Computed values

compound & space group & case & functional & result \\
\hline
Ga2TiS5 & P-1 & - & r2SCAN+rVV10 & density 3.44 g/cm³; energy above competing phases 59 meV/atom; cohesive energy 4.31 eV/atom \\
(10-17) rhombohedral sodium indate surface & R-3m, rhombohedral & - & r²SCAN & surface energy 0.92 J/m² \\
(001) tetragonal FePd$_{2}$Ga$_{7}$ surface & I4/mmm, tetragonal & - & r²SCAN & work function 4.31 eV \\
monoclinic NiFeAl$_{2}$S$_{5}$ & Cm, monoclinic & - & r2SCAN+rVV10 & cohesive energy 4.53 eV/atom; states at Fermi level 0.153 per eV per atom \\
(001) orthorhombic iron ditelluride surface & Pnma, orthorhombic & spin polarisation off & r2SCAN+rVV10 & surface energy 0.95 J/m² \\
orthorhombic SrZnTe$_{2}$ & Pmn2$_{1}$, orthorhombic & - & r²SCAN & calculated least direct gap 1.27 eV \\
In4B & C2/m & - & r²SCAN & density 6.88 g/cm³; cohesive energy 3.09 eV/atom; states at Fermi level 0.37 per eV per atom \\
orthorhombic TiFeSi & Pnma, orthorhombic & - & r²SCAN & shear modulus 98 GPa; Young's modulus 245 GPa \\
Cu3Mn4VTe8 & P-42m & - & r2SCAN+rVV10 & shear modulus 15 GPa; Young's modulus 37 GPa \\
tetragonal calcium silicon nitride & I-42d, tetragonal & - & diffusion Monte Carlo on cohesion (with LDA's fixed nodes, against r2SCAN) & correction by diffusion Monte Carlo to the cohesive energy -0.03 eV per atom \\
orthorhombic Na$_{2}$HfS$_{3}$ & Fddd, orthorhombic & - & HSE06 & calculated band gap 3.01 eV \\
orthorhombic Al$_{3}$MoO$_{6}$ & Pna2$_{1}$, orthorhombic & - & r2SCAN+U & shear modulus 76 GPa; Young's modulus 198 GPa \\
cubic NbV$_{2}$Ga & Fm-3m, cubic & double counting: fixed, bands: pbesol, kelvin: 600 & PBEsol+DMFT at 600 K with a fixed double counting, paramagnetic & paramagnet's gap by DMFT 0.0 eV; mass enhancement by DMFT 1.40; electronic heat capacity coefficient γ by DMFT, per formula unit 8.5 mJ/(mol K²); paramagnet's largest lasting local moment along one axis by DMFT 0.40 μB; largest instantaneous local moment along one axis by DMFT 1.98 μB \\
Lu2SnO4 & C2/c & - & r2SCAN+rVV10 & formation energy -3.19 eV per atom \\
tetragonal Pb$_{2}$S & P4/nmm, tetragonal & - & r2SCAN+rVV10 & volume 27.8 Å³ per atom \\
monoclinic CoMnBO$_{5}$ & P2$_{1}$/c, monoclinic & - & r2SCAN+U & volume 8.5 Å³ per atom \\